single Sr atom on free-standing monolayer 1H-MoS₂ with a V_MoS6 vacancy complex (one Mo and its six S neighbours missing) | RPBE on r2SCAN+rVV10 geometries (remark: not checked against measurements; the empty opening is metastable; leaving the opening costs more) | ΔE‡ for passage through the sheet, relative to the landing site 1.31 eV
one V atom on unsupported perfect graphene | HSE06+rVV10 on r2SCAN+rVV10 geometries (remark: not checked against measurements; assumes that the spin changes freely) | ΔE‡ for passage through the sheet, relative to the landing site 7.31 eV
one Cr atom on free-standing graphene with a divacancy | RPBE on r2SCAN+rVV10 geometries (remark: not checked against measurements; leaving the opening costs more) | ΔE‡ for passage through the sheet, relative to the landing site 0.62 eV
single K atom on freestanding 1H-MoS₂ monolayer with two adjacent S vacancies in the top S layer | rev-vdW-DF2 on r2SCAN+rVV10 geometries (remark: not checked against measurements) | ΔE‡ for downward passage through the sheet, relative to the landing site on the upper face 9.18 eV | penetration barrier from below, relative to the landing site 8.95 eV
one Ga atom on suspended single-layer 1T-SnS₂ with a closest-spaced pair of V_S, one per face | RPBE on r2SCAN+rVV10 geometries (remark: not checked against measurements; may not be converged) | ΔE‡ for passage through the sheet, relative to the landing site 1.12 eV
one Sn atom on free-standing graphene with a single C vacancy | HSE06+rVV10 on r2SCAN+rVV10 geometries (remark: not checked against measurements) | ΔE‡ for passage through the sheet, relative to the landing site 4.13 eV
Ag single atom on free-standing graphene with a V_C defect whose 3 nearest-neighbour atoms are substituted by N | r2SCAN+rVV10 (remark: not checked against measurements) | ΔE‡ for passage through the sheet, relative to the landing site 4.47 eV
free-standing monolayer 1H-MoS₂ at 6% biaxial tension with two S vacancies, one in each face and as close as possible, plus one adsorbed Ag atom | RPBE on r2SCAN+rVV10 geometries (remark: not checked against measurements; leaving the opening costs more) | ΔE‡ for passage through the sheet, relative to the landing site 1.64 eV
single Bi atom on free-standing graphene with a C monovacancy | r2SCAN+rVV10 (remark: not checked against measurements) | ΔE‡ for passage through the sheet, relative to the landing site 7.34 eV
one In atom on free-standing graphene with a divacancy rebuilt as three pentagons and three heptagons | rev-vdW-DF2 on r2SCAN+rVV10 geometries (remark: not checked against measurements) | ΔE‡ for passage through the sheet, relative to the landing site 7.40 eV
isolated Ni atom on suspended defect-free single-layer 2H-MoS₂, strained 4% biaxially in tension | r2SCAN+rVV10 (remark: not checked against measurements) | ΔE‡ for passage through the sheet, relative to the landing site 2.02 eV
single Zn atom on free-standing monolayer 1H-WS₂ with one S of the top layer substituted by O | rev-vdW-DF2 on r2SCAN+rVV10 geometries (remark: not checked against measurements) | ΔE‡ for downward passage through the sheet, relative to the landing site on the upper face 6.66 eV | penetration barrier from below, relative to the landing site 6.57 eV
one Cu atom on free-standing graphene with a single C vacancy, at 4% biaxial tension | rev-vdW-DF2 on r2SCAN+rVV10 geometries (remark: not checked against measurements; leaving the opening costs more) | ΔE‡ for passage through the sheet, relative to the landing site 0.58 eV
single Fe atom on freestanding 1T-HfSe₂ monolayer with one Se vacancy in the top Se layer | r2SCAN+rVV10 (remark: not checked against measurements; assumes that the spin changes freely) | ΔE‡ for downward passage through the sheet, relative to the landing site on the upper face 0.81 eV | penetration barrier from below, relative to the landing site 1.13 eV
one Bi atom on free-standing monolayer 1H-MoS2 with two neighbouring S vacancies in the upper face | RPBE on r2SCAN+rVV10 geometries (remark: not checked against measurements) | ΔE‡ for downward passage through the sheet, relative to the landing site on the upper face 6.58 eV | penetration barrier from below, relative to the landing site 4.56 eV
Ni/1H-NbS₂ monolayer with one upper-face S monovacancy (one Ni atom, no substrate) | RPBE on rev-vdW-DF2 geometries (remark: not checked against measurements; a trap on the path costs more to leave) | ΔE‡ for downward passage through the sheet, relative to the landing site on the upper face 1.36 eV | penetration barrier from below, relative to the landing site 1.93 eV
single Zr adatom on a free-standing pristine 1T-ZrS₂ monolayer | rev-vdW-DF2 on r2SCAN+rVV10 geometries (remark: not checked against measurements) | ΔE‡ for passage through the sheet, relative to the landing site 2.22 eV
Rh single atom on free-standing graphene with a V_C defect whose 3 nearest-neighbour atoms are substituted by N | rev-vdW-DF2 on r2SCAN+rVV10 geometries (remark: not checked against measurements; assumes that the spin changes freely; leaving the opening costs more) | ΔE‡ for passage through the sheet, relative to the landing site 2.08 eV
one V atom on free-standing monolayer 1H-MoS2 with a 21.8° tilt boundary of pentagons and heptagons, with Mo-Mo bonds | r2SCAN+rVV10 (remark: not checked against measurements; leaving the opening costs more) | ΔE‡ for passage through the sheet, relative to the landing site 0.67 eV
Rh adatom on freestanding h-BN monolayer with one B vacancy and 3 O substituents on its rim | r2SCAN+rVV10 (remark: not checked against measurements; a trap on the path costs more to leave) | ΔE‡ for passage through the sheet, relative to the landing site 1.52 eV
one Sr atom on free-standing monolayer h-BN with a single B vacancy | r2SCAN+rVV10 (remark: not checked against measurements; leaving the opening costs more) | ΔE‡ for passage through the sheet, relative to the landing site 4.69 eV
one Fe atom on free-standing pristine monolayer 1H-MoS2 | HSE06+rVV10 on r2SCAN+rVV10 geometries (remark: not checked against measurements) | ΔE‡ for passage through the sheet, relative to the landing site 2.17 eV
one Li atom on free-standing intact monolayer h-BN under 6% biaxial tension | r2SCAN+rVV10 (remark: not checked against measurements) | ΔE‡ for passage through the sheet, relative to the landing site 3.89 eV
one Ti atom on a suspended 1H-MoS₂ monolayer having a single upper-face S vacancy, with 6% biaxial tensile strain | rev-vdW-DF2 on r2SCAN+rVV10 geometries (remark: not checked against measurements; leaving the opening costs more) | ΔE‡ for downward passage through the sheet, relative to the landing site on the upper face 1.00 eV | penetration barrier from below, relative to the landing site 1.00 eV | penetration barrier through the sheet from the most stable site 1.21 eV
single Al atom on free-standing monolayer 1H-WSe₂ with one Se of the top layer substituted by O | HSE06+rVV10 on r2SCAN+rVV10 geometries (remark: not checked against measurements) | ΔE‡ for downward passage through the sheet, relative to the landing site on the upper face 3.05 eV | penetration barrier from below, relative to the landing site 2.17 eV
lone calcium atom on a free-standing one-layer h-BN membrane with a 21.8° pentagon/heptagon tilt grain boundary of the N-N bonded type | r2SCAN+rVV10 (remark: not checked against measurements) | ΔE‡ for downward passage through the sheet, relative to the landing site on the upper face 3.27 eV | penetration barrier from below, relative to the landing site 4.16 eV
isolated Al atom on suspended defect-free single-layer 2H-MoS₂, strained 4% biaxially in tension | HSE06+rVV10 on r2SCAN+rVV10 geometries (remark: not checked against measurements) | ΔE‡ for passage through the sheet, relative to the landing site 1.68 eV
single Cu adatom on suspended monolayer 1H (trigonal prismatic) MoS₂ with one Mo site occupied by Re | HSE06+rVV10 on r2SCAN+rVV10 geometries (remark: not checked against measurements; assumes that the spin changes freely) | ΔE‡ for passage through the sheet, relative to the landing site 3.42 eV
one Co atom on unsupported perfect graphene | RPBE on r2SCAN+rVV10 geometries (remark: not checked against measurements; assumes that the spin changes freely) | ΔE‡ for passage through the sheet, relative to the landing site 6.94 eV
single Mo atom on free-standing monolayer 1H-WSe₂ with a V_WSe6 vacancy complex (one W and its six Se neighbours missing) | r2SCAN+rVV10 (remark: not checked against measurements; the empty opening is metastable; leaving the opening costs more) | ΔE‡ for passage through the sheet, relative to the landing site 0.45 eV
one Ti atom on free-standing monolayer h-BN with a single B vacancy, at 2% biaxial tension | r2SCAN+rVV10 (remark: not checked against measurements; leaving the opening costs more) | ΔE‡ for passage through the sheet, relative to the landing site 1.04 eV
single Mo atom on freestanding pristine monolayer InSe | r2SCAN+rVV10 (remark: not checked against measurements; the top is a crossing of two electronic states; a trap on the path costs more to leave; the highest hop lies on one face, not in the crossing; assumes that the spin changes freely) | ΔE‡ for passage through the sheet, relative to the landing site 0.23 eV